Calculated properties

CoIr2Si6 [P-3m1] by MACE-MPA-0 (machine-learned potential) -> single-crystal elastic constant C44 34.66 GPa
ZnSiN2 (zinc silicon nitride) [R3m], -2.4% biaxial strain in the (0001) plane by DFT (LDA) -> minimum optical phonon frequency ω_min at the Γ point (imaginary modes negative) 164.0 1/cm
alpha-gallium mononitride, -1.2% biaxial strain in the (11-20) plane by GW (G0W0 from PBE) -> calculated lowest direct bandgap 2.871 eV; vs experimental value: unstrained GaN (P63mc): band gap = 3.39 eV (bulk)
HfZrSe4, sheet, +2.4% uniaxial strain in its plane, at right angles to a shortest lattice vector by DFT-PBEsol -> unit-cell edge length a 3.714 Å, lattice parameter b 6.598 Å, mean nearest-neighbour distance 2.668 Å, vertical distance between the top and bottom atoms 3.121 Å, smallest first-neighbour distance of hafnium 2.661 Å, longest Hf bond length in the first coordination shell 2.674 Å
YScGa4N6 [Cm], +2.4% biaxial strain in the (001) plane by rev-vdW-DF2 -> m_e* 0.40 mₑ
Mo3S4Se2, sheet by DFT-PBEsol -> mean nearest-neighbour distance 2.417 Å, vertical distance between the top and bottom atoms 3.285 Å, unit-cell edge length a 3.182 Å, lattice parameter b 16.52 Å, average Mo-site bond length (6 nearest neighbors) 2.433 Å
Na4Au2SbAs [Amm2] by DFT-PBE (remark: doubtful) -> m_e* 0.13 mₑ
B2 ZrRu by LDA (VWN) -> N(E) within ~0.2 eV of E_F 0.317 states/eV per atom, mean Fermi velocity ⟨v_F⟩ 6.859 10⁵ m/s, directionally averaged bare plasma frequency 4.955 eV, product of resistivity and electron mean free path, averaged over directions 15.90 10⁻¹⁶ Ω m²
LiBiO3 (lithium bismuthate) [R-3c] by MACE-MPA-0 (machine-learned potential) -> Voigt–Reuss–Hill shear modulus 50.52 GPa, Hill Young's modulus E_H 130.6 GPa, single-crystal elastic constant C11 180.1 GPa, single-crystal elastic constant C12 76.59 GPa, single-crystal elastic constant C13 70.44 GPa, single-crystal elastic constant C33 153.0 GPa
Fe2S3 [R-3c], -0.8% biaxial strain in the (0001) plane by DFT-PBE -> E_strained − E_unstrained 1.778 meV atom⁻¹, mean in-plane stress (negative in compression) -2.314 GPa
CuAlI4, 2D sheet, +0.5% biaxial strain in its plane by DFT-PBE -> EA 4.22 eV
MnFePd3Ni3 [Pmm2], +2.4% uniaxial strain along [001], other dimensions held by PET-OMat-S (machine-learned potential) -> E_strained − E_unstrained 4.939 meV atom⁻¹, tension-positive uniaxial stress 4.940 GPa